Re_4 cluster supported on a MoS₂ monolayer
functional: r2SCAN+rVV10
remark: this method missed its lab check; reactions weren't searched for, so a lower one may exist
energy of a form that breaks surface bonds, relative to the lowest intact form: -0.95 eV

a 2-atom Rh cluster on α-cristobalite SiO2(101) with 2.4 OSiMe3 and 2.4 OH per nm²
functional: r2SCAN+rVV10
remark: this method missed its lab check; reactions weren't searched for, so a lower one may exist
energy of a form that breaks surface bonds, relative to the lowest intact form: -1.62 eV

2-atom Ni cluster on β-Si₃N₄(101̄0) with 4.5 NH₂ and 4.5 NH per nm²
functional: r2SCAN+rVV10
remark: this method missed its lab check; reactions weren't searched for, so a lower one may exist
energy of a form that breaks surface bonds, relative to the lowest intact form: -0.95 eV

a 2-atom Al cluster on bare rutile TiO2(110)
functional: r2SCAN+rVV10
remark: depends on the slab's thickness; this method missed its lab check; reactions weren't searched for, so a lower one may exist
energy of a form that breaks surface bonds, relative to the lowest intact form: 0.97 eV

a 6-atom Pt cluster on monolayer 1T-PtSe2
functional: r2SCAN+rVV10
remark: this method missed its lab check; reactions weren't searched for, so a lower one may exist
energy of a form that breaks surface bonds, relative to the lowest intact form: -0.98 eV